Simulation summary

formula & space group & functional & result \\
\hline
monoclinic Ta2NbSe6H3 & Cm & DFT (LDA) & directionally averaged hole effective mass (harmonic mean) 0.987 m₀ \\
tetragonal ZrZn2Si & P4/mmm & DFT-r2SCAN & volume 16 Å³/atom \\